{"compound": "chlorine-on-oxygen substitutional defect in amorphous indium-gallium-zinc oxide (In:Ga:Zn molar ratio of 2:1:2)", "system": "first shell of the O site before the defect is introduced: Zn at 1.98 Å, In at 2.08 and 2.09 Å", "method": "r²SCAN", "remark": "a learned potential made the glass; not checked against measurements; one site in one model", "reaction energy for filling the oxygen vacancy with ½Cl2 (charge state 0 → +1, Fermi level at the CBM, negative if favorable) [eV]": -2.50, "reaction energy for filling the oxygen vacancy with ½Cl2 (charge state +2 → +1, Fermi level at the CBM, negative if favorable) [eV]": -1.79}
{"compound": "Ni2Al3 intermetallic", "space_group": "P-3m1", "system": "C trapped at a vacancy of Al, the lowest of the inequivalent Al sites, C next to 4 Ni and 1 Al, including the vacancy's formation, C taken from diamond, removed Al referred to the pure element", "method": "r²SCAN+rVV10 on rescaled r²SCAN geometries", "remark": "not checked against measurements", "dissolution energy neglecting zero-point vibrations [eV]": 4.49}
{"compound": "O interstitial in an amorphous In-Zn mixed oxide (In:Zn = 1:5 by moles of metal)", "system": "at a site where it rests at charge 0 as a peroxide ion, with O bonded to Zn at 2.05 Å, In at 2.39 Å, and O bonded to Zn at 2.03 Å, Zn at 2.22 Å, Fermi level at the conduction band minimum, against ½O2", "method": "DD-PBE0", "remark": "a learned potential made the glass; not checked against measurements, and a related check on crystals missed; one site in one model", "E_f (q = 0) [eV]": 0.42, "E_f (q = -2) [eV]": -1.03}
{"compound": "N vacancy close to the SiO2/GaN interface for the two polar orientations of GaN", "system": "depth 5.9 Å in GaN, interface 2 = N-polar (000-1) GaN meeting SiO2, 4 Ga nearest neighbours", "method": "HSE06", "remark": "one site in one model", "net spin moment of the cell at charge -1 [μ_B]": 0.00, "minimum Ga–Ga distance across the vacancy (q = -1) [Å]": 2.63}
{"compound": "isolated neutral N–Y atom pair", "system": "lowest electronic state found, unrestricted calculation", "method": "scalar-relativistic r²SCAN", "⟨S²⟩ at 0.45 Å": 2.01, "⟨S²⟩ at 0.5 Å": 2.00, "⟨S²⟩ at 0.6 Å": 2.00, "⟨S²⟩ at 0.7 Å": 2.00, "⟨S²⟩ at 0.8 Å": 2.00, "⟨S²⟩ at 0.9 Å": 0.00}
{"compound": "nitrogen vacancy (V_N) in the vicinity of the Al2O3/Al0.25Ga0.75N(0001) interface", "system": "1.5 Å into the Al0.25Ga0.75N from interface 1, the Ga face, (0001), of Al0.25Ga0.75N against Al2O3, total charge +1, reaction: the N vacancy + H2 → 2 H on its cations", "method": "r²SCAN + harmonic transition-state theory", "remark": "one path at one site in one model; the H2 is bound to the site; only H's modes are counted, with one too many at the saddle; no tunnelling; not checked against measurements", "H/D KIE for the reverse step at 125 °C": 0.7, "H/D KIE for the reverse step at 400 °C": 0.8}
{"compound": "(Zn, La) co-substituted perovskite SrTiO3 (1 Zn on Ti sites and 2 La on Sr sites per 4 formula units)", "system": "most favorable arrangement found, cell and ions relaxed, space group P1, referred to pseudo-cubic axes a ≤ b ≤ c", "method": "PBEsol on r²SCAN+rVV10 geometries", "remark": "not checked against measurements", "average oxygen Born charge along a [e]": -2.96, "average Born effective charge of O along the b axis [e]": -2.89, "site-averaged BEC of O along c [e]": -2.85}
{"compound": "TaCl5 adsorbed on Si0.5Ge0.5(100) with OH on the Si and H on the Ge of each dimer, on alternate sides of the row", "system": "0.82 intact molecules per nm²", "method": "r²SCAN+rVV10", "remark": "not checked against measurements; one random arrangement of the alloy", "Ead (negative values indicate attraction to the surface) [eV]": -1.37}
{"compound": "wurtzite AlN", "system": "C(i), spin magnetic moments of 2 and 1 μB in charge states 0 and -1, respectively, metastable in charge state 0", "method": "DD-r²SCAN", "remark": "the spin is unsure", "configuration-coordinate difference ΔQ between the q = 0 and q = -1 equilibrium geometries [amu^½ Å]": 1.88, "max. atomic displacement, 0/-1 [Å]": 0.28}
{"compound": "the reaction Al(CH3CH(CH2)CH3)(CH3)* → Al(CH3CH(CH2)CH3)* + CH3* on Al-terminated γ-TiAl(110)", "method": "harmonic transition-state theory on r²SCAN+rVV10//rev-vdW-DF2", "remark": "the same calculation in rev-vdW-DF2 missed its lab check on barriers; the slab's lower magnetic state isn't used", "log₁₀ of the forward rate constant kf (s⁻¹) at 200 °C": 11.8, "log₁₀ of the forward rate constant kf (s⁻¹) at 300 °C": 11.9, "log₁₀ of the forward rate constant kf (s⁻¹) at 400 °C": 12.0, "log10 of the site-normalized backward rate constant in s⁻¹ at unit coverages, 300 °C": 11.1}
{"compound": "clean Ru(0001)", "system": "reaction CoCp(CO)2 → Co(C5H5)(CO)* + CO* (CoCp(CO)2 = dicarbonyl(cyclopentadienyl)cobalt) at a full inhibitor layer of bis(dimethylamino)dimethylsilane (bound by SiMe2(NMe2)2 → SiC6H17N2* + ½ H2; 1.9 per nm²), 1.57 nm² slab cell, gas phase at 10 Pa", "method": "transition-state theory on rev-vdW-DF2//r²SCAN+rVV10", "remark": "not checked against measurements; from a constrained structure, not a true saddle; the inhibitors move aside, over an unknown barrier; the rate leaves out the wait in a deeper state, so may be far too fast; the top may be a constrained point on the way into the layer; with estimated vibrations", "activation energy for reaction out of the adsorbed state from the Arrhenius equation at 250 °C [eV]": 0.40, "log10 of the rate constant from the adsorbed state in s⁻¹ at 250 °C": 8.2, "log10 of the reverse rate constant in s⁻¹ at 250 °C": -9.1, "lg of the reactive collision probability at the surface at 250 °C": -5.7}
{"compound": "gas-phase ligand exchange Cu(iPr-amd) + BH3 → CuH + BH2N(C(CH3)(NCH(CH3)2))(CH(CH3)2)", "system": "iPr-amd: N,N'-diisopropylacetamidinate", "method": "PW6B95-D3(BJ)//ωB97X-D3(BJ)", "remark": "not checked against measurements", "H(TS) − ΣH(isolated starting reactants) at 298 K for step 2 of 2 on the singlet path [kJ/mol]": -220.5}
{"compound": "zinc-blende InP", "space_group": "F-43m", "system": "Ga on In's site", "method": "r²SCAN+rVV10 with HSE06 band edges", "stable dopant charge state q (the only one) [e]": 0.00}
{"compound": "TiN (titanium nitride)", "space_group": "Fm-3m", "system": "O trapped at a vacancy of Ti, O coordinated by 3 Ti and 4 N, vacancy formation energy included, O from H2O releasing H2, removed Ti referenced to elemental Ti", "method": "r²SCAN", "remark": "not checked against measurements", "dissolution energy neglecting zero-point vibrations [eV]": 6.73, "solution energy E_sol including zero-point energy [eV]": 6.53}
{"compound": "clean W(110)", "system": "reaction Hf(NEtMe)4 → C12H31HfN4* + H* (by C-H scission; Hf(NEtMe)4 = tetrakis(ethylmethylamido)hafnium), 1.13 nm² slab cell, gas phase at 10 Pa", "method": "transition-state theory on optB88-vdW//r²SCAN+rVV10", "remark": "r2SCAN+rVV10 missed its lab check on sticking probabilities; crowded by its periodic images", "lg(r_net / s⁻¹) per site, competing pathways excluded, T = 150 °C": 4.1, "lg(r_net / s⁻¹) per site, competing pathways excluded, T = 250 °C": 4.1, "lg(r_net / s⁻¹) per site, competing pathways excluded, T = 350 °C": 4.0, "lg(r_net / s⁻¹) per site, competing pathways excluded, T = 450 °C": 4.0}
{"compound": "rutile GeO2", "space_group": "P42/mnm", "system": "W on Ge's site, in its lowest form at each charge", "method": "HSE06", "remark": "not checked against measurements", "ΔV_rel (q = +2, EF = EV) [Å³]": 7.1, "relaxation volume ΔV_rel of the +2 charge state, Fermi energy at the conduction band edge [Å³]": 24.0, "change in formation energy per unit tensile biaxial strain in the (001) plane for charge state +2 with the Fermi level at the valence band maximum [meV/%]": -137, "strain derivative of the defect formation energy under uniaxial tension along [100], charge state +2, Fermi level at the VBM [meV/%]": -38}
{"compound": "the reaction MoOF3* → MoF3* + O* on Mo(111)", "method": "harmonic transition-state theory on r²SCAN+rVV10//rev-vdW-DF2", "remark": "the same calculation in rev-vdW-DF2 missed its lab check on barriers", "log₁₀ of the forward rate constant kf (s⁻¹) at 200 °C": 4.2, "log₁₀ of the forward rate constant kf (s⁻¹) at 300 °C": 5.7, "log₁₀ of the forward rate constant kf (s⁻¹) at 400 °C": 6.8, "log10 of the site-normalized backward rate constant in s⁻¹ at unit coverages, 300 °C": 2.6}
{"compound": "amorphous In-Ga-Zn oxide (In:Ga:Zn = 2:1:3)", "system": "H atom (neighbours Zn at 1.61 Å (which has 3 O), Zn at 1.74 Å (4 O), Zn at 1.88 Å (4 O); nearest O at 2.17 and 2.47 Å) at interstitial H (charge 0; as H on metal; nearest metals Zn at 1.6 Å, Zn at 1.7 Å, Zn at 1.9 Å, Zn at 3.2 Å and Zn at 3.2 Å)", "method": "HSE06 on r²SCAN geometries", "remark": "a learned potential made the glass; the structure isn't a minimum in HSE06; this form is never the stable one in HSE06", "atomic s spin population ρs in the PAW sphere [electrons]": 0.146}
{"compound": "Pb-doped Si (Fd-3m, 7.7×10²⁰ cm⁻³, 1.56 at.% substitutional Pb)", "system": "periodic dopants in charge state q = 0, undoped lattice parameters from r2SCAN, w/o SOC", "method": "LAK on r²SCAN geometries", "remark": "the same calculation in HSE06 missed its lab check", "computed bandgap shift upon doping, measured between the host-like band edges [eV]": -0.089}
{"compound": "RuAl intermetallic", "space_group": "Pm-3m", "system": "relaxed [111] tensile loading at a fixed hydrostatic pressure of 4 GPa, with the pressurized crystal as the stress and strain reference", "method": "r²SCAN", "remark": "run without spin, though a magnetic state lies lower at the highest stress", "length of the most stretched Ru–Al bond at 0% tensile strain [Å]": 2.567, "length of the most stretched Ru–Al bond at 1% tensile strain [Å]": 2.592, "length of the most stretched Ru–Al bond at 2.5% tensile strain [Å]": 2.631, "length of the most stretched Ru–Al bond at 5% tensile strain [Å]": 2.695, "length of the most stretched Ru–Al bond at 7.5% tensile strain [Å]": 2.759, "length of the most stretched Ru–Al bond at 10% tensile strain [Å]": 2.823}
{"compound": "SiO2 on biaxially strained Si0.75Ge0.25(110) (in-plane lattice constant of Si)", "system": "Si dangling bond (backed by three Si, a centre of the Pb family) near the interface, 0.9 Å into the Si0.75Ge0.25 from interface 1, total charge 0, reaction: Si• + H2 → Si-H + H", "method": "HSE06", "remark": "one path at one site in one model; the released atom ends up bonded, not free; the products have a lower arrangement; this method missed its lab check", "ETS − EFS [eV]": 0.74}
{"compound": "m-HfO2", "system": "v(Hf), charge -1, spin 1/2, about C1 symmetry, nucleus: O with 1 O at 1.32 Å and 2 Hf at 2.17 to 2.36 Å, 1.32 Å from the atom with the most spin", "method": "DD-PBE0 on HSE06 geometries", "remark": "the state is in doubt", "isotropic hyperfine parameter a for ¹⁷O [MHz]": -29.8, "A_dip(¹⁷O) (A∥ = A_iso + 2A_dip) [MHz]": -55.6, "¹⁷O NQCC [MHz]": -13.9, "Voronoi spin population of the atom [electrons]": 0.310}
{"compound": "cluster of 6 Ag atoms on a WS2 monolayer", "system": "lowest-energy structure found, unreacted with the surface", "method": "rev-vdW-DF2", "remark": "the same calculation in r2SCAN+rVV10 missed its lab check", "Eb = [n E_adatom/slab − E_cluster/slab − (n − 1) E_slab]/n [eV]": 1.13, "energy per atom relative to the bulk metal [eV]": 1.06, "cohesive energy per atom of the adsorbed cluster, including its bonding to the surface, vs. free atoms (positive = bound) [eV]": 1.70, "fragmentation energy, N → 4 + 2 atoms, both fragments adsorbed [eV]": 1.93, "fragmentation energy, N → 3 + 3 atoms, both fragments adsorbed [eV]": 2.34}
{"compound": "Ge(100)-(2×1), with one H on each dimer atom", "system": "band of the wag of CH2 bonded to C and N (mixed with the umbrella of CH3 bonded to C; 3 modes per cell) at the reacting site after the step Ge-H* + Hf(NEtMe)4 → Ge-Hf(NEtMe)3* + HNEtMe, 1.3 nm² cell", "method": "GGA-PBEsol", "remark": "not checked against measurements; the product may have lower forms; rough, from few k-points", "per-cell infrared absorption intensity summed over x and y in the surface plane [km/mol]": 12}